First-principles data

MgZnBi, neutral Zn vacancy in a sheet, 24-atom cell | GGA-PBEsol | density of states within about 0.4 eV of the Fermi level 0.263 states/eV per atom
Al3 Co1 Mn2 in P4/mmm, #123, Cd_Al center (12-fold site), 1 in every 12 substituted | r²SCAN (remark: doubtful) | density of states within about 0.4 eV of the Fermi level 0.452 states/eV per atom | spin polarisation near the Fermi level -31.16 % | net spin moment of the cell 21.71 μB | largest spin moment on one atom 3.135 μB
Cu1 Pd14 Ta1 in P4/mmm, #123, Cu_Pd⁰ center (site 5 of 5), simulation box of 32 atoms | TASK | density of states within about 0.4 eV of the Fermi level 0.835 states/eV per atom
Mo2 S7 Ta2 Te1 in P3m1, #156 | r2SCAN+rVV10 | density of states within about 0.4 eV of the Fermi level 0.387 states/eV per atom
P2 Sc1 Ti2 Zr1 in I4mm, #107, B_P center (next to 4 Sc, 4 Ti and 1 Zr), 1 in every 10 substituted | HSE | density of states within about 0.4 eV of the Fermi level 0.583 states/eV per atom
Al16 Ir7 Ti6 in Fm3̄m, #225, vanadium at the Ti position, 1 in every 6 substituted | r²SCAN | density of states within about 0.4 eV of the Fermi level 0.413 states/eV per atom
HfZrFe4 in F-43m | r²SCAN | density of states within about 0.4 eV of the Fermi level 0.527 states/eV per atom | spin polarisation near the Fermi level 0.68 % | largest spin moment on one atom 2.408 μB
Al5 Au1 La1 Pt1 in Imm2, #44, Sr_La center, 1 in every 4 substituted | MS0 | density of states within about 0.4 eV of the Fermi level 0.285 states/eV per atom
Hf3MnN in Cmcm | DFT-LDA | density of states within about 0.4 eV of the Fermi level 0.887 states/eV per atom
C3 Ge1 Si8 in Pmm2, #25, Si_C⁰ center (next to 1 C), simulation box of 24 atoms | GGA-PBEsol | density of states within about 0.4 eV of the Fermi level 0.128 states/eV per atom
L12 TiPt3 in Pm-3m, Pd substituting for Ti, 1 in 8 | HSE (remark: doubtful) | density of states within about 0.4 eV of the Fermi level 0.387 states/eV per atom
Ag2 In1 Mg8 in Imm2, #44, Cd_In center, 1 in every 4 substituted | DFT-LDA | density of states within about 0.4 eV of the Fermi level 0.303 states/eV per atom
Ag8 Rh1 in I4/mmm, #139, V_Ag⁰ center (next to 11 Ag and 1 Rh), simulation box of 27 atoms | r2SCAN+D3(BJ)-ATM | density of states within about 0.4 eV of the Fermi level 0.455 states/eV per atom
Ga1 Mo6 Si1 in Pm3̄, #200, Nb_Mo center, 1 in every 24 substituted | r2SCAN+SOC | density of states within about 0.4 eV of the Fermi level 0.440 states/eV per atom
Co1 O2 Pt1 in R3̄m, #166, Au_Pt center, 1 in every 7 substituted | HSE (remark: doubtful: the average over energy may be far from the value at the Fermi level itself, and can even change the other way) | density of states within about 0.4 eV of the Fermi level 0.077 states/eV per atom
PdCu2Se4 in Imma, neutral Se vacancy (next to 3 Cu and 1 Pd), 28-atom cell | HSE | density of states within about 0.4 eV of the Fermi level 0.433 states/eV per atom
Y3InN in Pm-3m | GGA-PBEsol | density of states within about 0.4 eV of the Fermi level 0.390 states/eV per atom
ZrMnGa5 in P4/mmm, Al substituting for Ga (12-fold site), 1 in 20 | HSE | density of states within about 0.4 eV of the Fermi level 0.309 states/eV per atom | spin polarisation near the Fermi level -8.46 % | net spin moment of the cell 10.53 μB | largest spin moment on one atom 3.093 μB
Sc8RuCu2 in P-1 | r2SCAN+SOC | density of states within about 0.4 eV of the Fermi level 0.718 states/eV per atom
infinite-layer SrCuO₂, Ca_Sr center, 1 in every 8 substituted | r²SCAN | density of states within about 0.4 eV of the Fermi level 0.179 states/eV per atom
Ni1 Pd9 Sn2 in P4/mmm, #123, Cd_Pd center (site 2 of 4), x_Cd = 11.1% | HSE (remark: doubtful: the run may have ended in a false, metastable or unconverged electronic or spin state) | density of states within about 0.4 eV of the Fermi level 0.255 states/eV per atom | spin polarisation near the Fermi level -12.23 % | net spin moment of the cell 1.815 μB | largest spin moment on one atom 1.532 μB
B2 C1 S3 Zr6 in C2/m, #12 | BEEF-vdW | density of states within about 0.4 eV of the Fermi level 0.346 states/eV per atom
Co2PdPtNi5 in Cm | BLYP | density of states within about 0.4 eV of the Fermi level 1.327 states/eV per atom | spin polarisation near the Fermi level -64.07 % | largest spin moment on one atom 1.796 μB
Al2 Fe3 Si1 in P6₃/mmc, #194 | r2SCAN+rVV10 | density of states within about 0.4 eV of the Fermi level 0.435 states/eV per atom | spin polarisation near the Fermi level -16.55 % | largest spin moment on one atom 1.951 μB
NiAs-type aluminium phosphide, Sb_P center, 1 in every 18 substituted | GGA-PBEsol | density of states within about 0.4 eV of the Fermi level 0.186 states/eV per atom
Ca1 Ge2 Rh2 in I4/mmm, #139, Zr_Ca center, 1 in every 5 substituted | r2SCAN+SOC | density of states within about 0.4 eV of the Fermi level 0.398 states/eV per atom
Ag3 Au2 La3 in P31m, #157 | GGA-PBEsol | density of states within about 0.4 eV of the Fermi level 0.740 states/eV per atom
N4 Y3 Zr2 in P3̄m1, #164, V_N⁰ center (site 2 of 2), simulation box of 36 atoms | DFT-LDA | density of states within about 0.4 eV of the Fermi level 0.422 states/eV per atom
Ga3 Ge1 La3 in Imm2, #44 | BEEF-vdW | density of states within about 0.4 eV of the Fermi level 0.793 states/eV per atom
Sc2S in P4/nmm, neutral O interstitial, 24-atom cell | GGA-PBEsol | density of states within about 0.4 eV of the Fermi level 0.787 states/eV per atom
Ga1 Sb3 Te4 Y8 in R3̄m, #166, Pb_Sb center, 1 in every 6 substituted | vdW-DF3-opt2 | density of states within about 0.4 eV of the Fermi level 0.318 states/eV per atom
Au6 Ba2 Pd1 Si1 in R3̄m, #166, V_Ba⁰ center, simulation box of 30 atoms | WC | density of states within about 0.4 eV of the Fermi level 0.333 states/eV per atom